Simulation summary

| Crystal | Space group | System | Theory | Remark | Result | experiment |
|---|---|---|---|---|---|---|
| AgAuPt2(010) surface | No. 12 | 4.2-Å-thick slab | PET-OMAD-S (machine-learned potential) | - | surface energy 1.8 J/m² | - |
| Cd3SSeTe | No. 156 | I dopant on a S site (I_{S}) (site 1 of 2), I doping level: 16.7% | GGA-PBE | - | computed gap between filled and empty levels 0.000 eV | - |
| Ge4SiSn3 | No. 156 | Sb dopant on a Ge site (Sb_{Ge}) (site 4 of 4), Sb doping level: 25% | GGA-PBE | - | density of states within about 0.4 eV of the Fermi level 0.297 states/eV per atom | - |
| Sc2In2GaN5 | R3m | neutral N vacancy (site 2 of 5), 30-atom cell, from the pure elements | SevenNet-l3i5 (machine-learned potential) | - | defect formation energy 1.8 eV | - |
| AlHf3N | No. 63 | Cl dopant on a N site (Cl_{N}), on 1 of 6 sublattice sites | GGA-PBE | - | density of states within about 0.4 eV of the Fermi level 0.465 states/eV per atom | - |
| CoNiSi2 | No. 31 | Sb dopant on a Si site (Sb_{Si}) (site 2 of 2), -1.5% biaxial strain in the (100) plane (indexed on the ordered cell), 6.25% Sb doping | r²SCAN | - | density of states within about 0.4 eV of the Fermi level 0.276 states/eV per atom | - |
| MoS2Se2W | No. 6 | two-dimensional (2D) nanosheet, 1-layer-thick film | DFT-LDA | - | electron affinity 4.1 eV | - |
| HfZrSi2O8 | I-4 | Ga substituting for Si (site 1 of 2), 1 in 4 | GGA-PBEsol | - | net spin moment of the cell 0.985 μB; largest spin moment on one atom 0.110 μB | - |
| CuAu-ordered GaInSb2 | - | neutral Ga-on-In antisite (Ga_{In}), 32-atom simulation cell, with respect to the elemental phases | PET-OMat-S (machine-learned potential) | - | defect formation energy -0.1 eV | - |
| ScAu2 | I4/mmm | (001) surface, 13.2 Å film | r²SCAN | doubtful: it includes the strain energy of another functional's geometry | surface energy 1.6 J/m² | - |
| rock-salt InN | Fm-3m | neutral N vacancy, 32-atom cell | revPBE | doubtful | density of states within about 0.4 eV of the Fermi level 0.092 states/eV per atom | - |
| AsIn | - | - | GGA-PBE | doubtful: the k-mesh, or the interpolation on it, may be too coarse | shear modulus (Hill average) 20.05 GPa; Young's modulus (Hill average) 52.83 GPa; elastic constant C11 66.33 GPa; elastic constant C12 39.34 GPa; elastic constant C44 26.14 GPa; Poisson's ratio (Hill average) 0.318 | shear modulus 30.5 GPa (isotropic average), Young's modulus 74 GPa, C11 83.29 GPa (single crystal, 293 K), C12 45.4 GPa (cubic, single crystal, 298 K), C44 39.5 GPa (single crystal, 293 K, ultrasonic), Poisson's ratio 0.3 |